DFT results

The (10-11) facet of Ba$_2$Ca$_7$ (P-31m) (10.1 Å film) was studied in SevenNet-l3i5 (machine-learned potential), where its surface energy equals 0.22 J/m².

Within r2SCAN, the (010) facet of Pb$_4$SnS$_5$ (C2/m) (4.1 Å film) is found to have a surface energy of 0.18 J/m².

The (100) surface of Pb4Se3Te (Imm2) (12.4 Å film) was studied in r2SCAN, where its surface energy equals 0.14 J/m².

Within HSE06, the (101) facet of NbRh (P4/mmm) (9.1 Å film) (remark: doubtful: it includes the strain energy of another functional's geometry) is found to have a surface energy of 2.44 J/m².

Within rev-vdW-DF2, the (001) facet of Nb$_2$WMo$_8$ (C2/m) (6.8 Å film) (remark: doubtful: it includes the strain energy of another functional's geometry) is found to have a surface energy of 3.44 J/m².

The (010) facet of NbW$_4$Mo (Amm2) (9.5 Å film) was studied in PBEsol, where its surface energy equals 4.01 J/m².

The (10-10) facet of Zr$_6$Ga$_2$Al (P-62m) (6.5 Å film) was studied in r2SCAN, where its surface energy equals 1.96 J/m².

Within r2SCAN, the (100) facet of Ti$_4$MoIr$_3$ (I4/mmm) (8.8 Å film) is found to have a surface energy of 2.41 J/m².

Within WC, the (100) surface of RhPd5 (Cmmm) (7.7 Å film) (remark: doubtful: it includes the strain energy of another functional's geometry) is found to have a surface energy of 2.08 J/m².

Within PET-OMat-S (machine-learned potential), the (110) facet of CoAgAl$_2$ (Fm-3m) (6.4 Å film) is found to have a surface energy of 1.01 J/m².

The (110) facet of Rb$_2$AgNiF$_6$ (Fm-3m) (11.9 Å film) was studied in r2SCAN+rVV10 (remark: doubtful: it includes the strain energy of another functional's geometry), where its surface energy equals 0.66 J/m².

Within r2SCAN, the (10-11) facet of SrAg$_2$Te$_2$ (P-3m1) (14.2 Å film) is found to have a surface energy of 0.22 J/m².

The (110) facet of NiZnAl$_4$ (I4$_1$/amd) (4.1 Å film) was studied in r2SCAN, where its surface energy equals 1.37 J/m².

The (110) facet of ZrTi$_2$Nb$_2$N$_5$ (I4mm) (4.4 Å film) was studied in PET-OMAD-S (machine-learned potential), where its surface energy equals 1.18 J/m².

Within HSEsol, the (101) facet of Ca$_5$Ag$_4$Zn (P4/mmm) (14.3 Å film) (remark: doubtful: it includes the strain energy of another functional's geometry) is found to have a surface energy of 0.84 J/m².

The (110) facet of Zr$_4$AuIn$_3$ (P4/mmm) (11.0 Å film) was studied in r2SCAN, where its surface energy equals 1.38 J/m².

The (11-20) surface of RbLiTeCl6 (P312) (6.6 Å film) was studied in r2SCAN, where its surface energy equals 0.21 J/m².

The (100) facet of Rb$_2$NiH$_4$ (I4/mmm) (11.7 Å film) was studied in GAM, where its surface energy equals 0.24 J/m².

Within PBEsol, the (100) facet of Nb$_6$VPt (I4/mmm) (6.8 Å film) is found to have a surface energy of 2.44 J/m².

The (10-10) facet of Y$_3$IrAu$_2$In$_3$ (P-62m) (19.8 Å film) was studied in r2SCAN, where its surface energy equals 1.32 J/m².

Within PET-MAD-S 1.6 (machine-learned potential), the (010) facet of Hf$_2$ZnSi (P2$_1$/m) (9.2 Å film) is found to have a surface energy of 2.17 J/m².

The (10-10) surface of ScS (P63/mmc) (12.3 Å film) was studied in HISS (remark: doubtful: it includes the strain energy of another functional's geometry), where its surface energy equals 0.94 J/m².

Within SevenNet-l3i5 (machine-learned potential), the (010) facet of GaO (Immm) (9.9 Å film) is found to have a surface energy of 0.31 J/m².

The (100) surface of BaAg2Bi2 (P4/nmm) (9.9 Å film) was studied in HSE06 (remark: doubtful: it includes the strain energy of another functional's geometry), where its surface energy equals 0.56 J/m².